DFT results

Crystal & Case & Method & Remark & Electron affinity χ [eV] \\
\hline
TiBr$_{2}$ & ultrathin sheet, uniaxial strain ε$_{xx}$ = +1.2%, x ∥ shortest lattice vector & r2SCAN+rVV10 & - & 4.29 \\
NaGaI$_{4}$ & ultrathin sheet, at the lattice parameters of NaAlI$_{4}$ & DFT (PBEsol) & - & 4.98 \\
HfSe2 & sheet, on the lattice of HfS2 & DFT (PBEsol) & - & 5.14 \\
HfZrSe$_{4}$ & ultrathin sheet & HSE06 hybrid DFT & doubtful: the step to a band edge, which was taken from another method's bands, may not hold here & 4.91 \\
HgCdCl4 & sheet & r2SCAN meta-GGA & - & 4.59 \\
Sn$_{2}$S$_{3}$Se & ultrathin sheet & DFT (PBEsol) & - & 5.28 \\
SnO & ultrathin sheet, +4% uniaxial strain along the shortest lattice vector, other dimensions fixed & PBE+D3(BJ) & - & 2.44 \\
Bi3AsSeSTe4 & sheet, on the lattice of Bi3SbSeSTe4 & PBE+D3 & doubtful & 4.64 \\
BiSbSeTe2 & sheet & r2SCAN meta-GGA & doubtful & 4.51 \\
MoSe$_{2}$ & ultrathin sheet & RPBE & - & 3.86 \\
BiVBr$_{6}$ & ultrathin sheet, +3% uniaxial strain along the shortest lattice vector, other dimensions fixed & DFT (PBEsol) & - & 5.46 \\
BiInSe$_{3}$ & ultrathin sheet, +2.4% in-plane uniaxial strain perpendicular to the shortest lattice vector & DFT-LDA & - & 5.36 \\
WMoS4 & sheet, +1.5% biaxial strain in its plane & PBEsol+SOC & - & 4.25 \\
W$_{2}$MoS$_{3}$Se$_{3}$ & ultrathin sheet, -1.2% in-plane uniaxial strain perpendicular to the shortest lattice vector & DFT (PBEsol) & doubtful & 3.57 \\
PbSe & sheet, -1% uniaxial strain in its plane, at right angles to a shortest lattice vector & DFT-LDA & - & 3.53 \\
GaSe & ultrathin sheet & PBE+D3(BJ) & - & 3.88 \\
Hg$_{2}$CrO$_{4}$ & ultrathin sheet, at the lattice parameters of Hg$_{2}$MoO$_{4}$ & r2SCAN meta-GGA & doubtful & 5.58 \\
HfZrP$_{2}$Br$_{2}$ & ultrathin sheet, at the lattice parameters of HfZrP$_{2}$Cl$_{2}$ & DFT (PBEsol) & doubtful & 4.58 \\
GeSb$_{2}$Se$_{2}$Te$_{2}$ & ultrathin sheet & WC & doubtful: the k-points may have missed a band edge, or a crossing of bands & 5.18 \\
As$_{4}$Se$_{3}$S$_{3}$ & ultrathin sheet, +4% uniaxial strain along the shortest lattice vector, other dimensions fixed & DFT (PBEsol) & doubtful & 3.69 \\
CrGeTe$_{3}$ & ultrathin sheet, biaxially strained in plane by +2.4% & DFT-LDA & - & 4.90 \\
PtSe2 & sheet & r2SCAN meta-GGA & - & 4.39 \\
Hf3Se5Te & sheet, +1.6% uniaxial strain along a shortest lattice vector & DFT (PBE) & - & 4.87 \\
In$_{3}$Se$_{2}$S & ultrathin sheet & rSCAN & doubtful & 4.44 \\